DFT results

crystal & theory & remark & shortest Hf-N distance (adsorbate Hf, surface N) [angstrom] & minimum Hf(ads)-Hf(surf) bond distance [angstrom] & shortest C-Hf distance (adsorbate C, surface Hf) [angstrom] & shortest Cl-Hf distance (adsorbate Cl, surface Hf) [angstrom] & shortest N-Hf distance (adsorbate N, surface Hf) [angstrom] & maximum Hf-C bond length within the adsorbate [angstrom] \\
\hline
Hf(HCl)CpNCl adsorbed on Hf/N-terminated HfN(100) & rev-vdW-DF2 & some starts fell apart, so it may be short-lived & 2.16 & 3.00 & 2.36 & 2.68 & 1.97 & 2.42 \\